Simulation summary

crystal, symmetry, system, theory, remark, result
PtBi (platinum monobismuthide), "P6₃/mmc, no. 194", in the unit cell of PtSb, TM, doubtful, mean Fermi speed 8.690 10⁵ m/s
Sc₂ZrPd, "P4/mmm, no. 123", -0.5% (001) biaxial strain, LAK, -, mean Fermi speed 3.061 10⁵ m/s
Ag₂NiAu, "P4/mmm, no. 123", -, MVS, -, mean Fermi speed 4.758 10⁵ m/s
α-ditantalum carbide, "P3̄m1, no. 164", -, vdW-DF-C09, doubtful, mean Fermi speed 4.063 10⁵ m/s
SrAgSn, P-6m2, -, r2SCAN meta-GGA, doubtful, mean Fermi speed 8.345 10⁵ m/s
TiPdSi₂, "P4/mmm, no. 123", +2% (001) biaxial strain, DFT-LDA, doubtful, mean Fermi speed 4.188 10⁵ m/s
L12 Ni₃Sn, "Pm3̄m, no. 221", -0.5% (001) biaxial strain, r2SCAN meta-GGA, -, mean Fermi speed 1.534 10⁵ m/s; ΔE vs. the undeformed cell 0.563 meV per atom; mean biaxial stress (tension positive) -1.316 GPa
TaNbC₂, "P6̄m2, no. 187", -, WC, doubtful, mean Fermi speed 4.399 10⁵ m/s
CdBiSeS, "R3m, no. 160", -, DFT-LDA, doubtful, mean Fermi speed 6.079 10⁵ m/s
Mo2GaC, P-6m2, -, MS0, -, mean Fermi speed 3.848 10⁵ m/s
hcp elemental tin, -, -, DFT (PBEsol), doubtful, mean Fermi speed 12.50 10⁵ m/s
Sc₂OsPd, "P4/mmm, no. 123", -, HSE06 hybrid DFT, doubtful, mean Fermi speed 5.747 10⁵ m/s